We ran LAK on r2SCAN geometries on an O atom (neighbours Ga at 1.82 Å (which has 3 O), Ga at 1.89 Å (4 O), Zn at 2.18 Å (4 O); 2.22 Å from the defect) at an O vacancy holding one H (charge 0; as H on metal; the missing O was bonded to 1 In, 1 Ga and 1 Zn; nearest metals Zn at 1.7 Å, In at 2.0 Å, Ga at 2.4 Å, Ga at 3.4 Å and Ga at 3.6 Å) in non-crystalline InGaZnO₄ formed by cooling at 3 kelvin per picosecond (remark: not checked against measurements; a learned potential made the glass; this form is never the stable one in HSE06) and found that its isotropic ¹⁷O hyperfine coupling is -38.4 MHz, its principal ¹⁷O hyperfine value (smallest in size) is -22.9 MHz, its principal ¹⁷O hyperfine value (middle in size) is -23.4 MHz and its principal ¹⁷O hyperfine value (largest in size) is -68.9 MHz.